First-principles data

Ru3Rh [P-6m2]
functional: PBEsol+DMFT
largest lasting moment of a d shell in the paramagnet: 0.107 μB
largest instantaneous moment of a d shell: 1.613 μB

(0001) Ir2Rh surface [P-3m1], 6.6 Å film
functional: PBEsol+DMFT
largest lasting moment of a d shell in the paramagnet: 0.128 μB
largest instantaneous moment of a d shell: 1.273 μB
mass enhancement of the quasiparticles: 1.068

(1 0 0) FeCoPd2 surface [I4/mmm], 5.6 Å film
functional: PBEsol+DMFT
largest lasting moment of a d shell in the paramagnet: 2.967 μB
largest instantaneous moment of a d shell: 3.055 μB

Ti4FeNi [Cmmm]
functional: PBEsol+DMFT
largest lasting moment of a d shell in the paramagnet: 0.247 μB
largest instantaneous moment of a d shell: 1.708 μB
mass enhancement of the quasiparticles: 1.286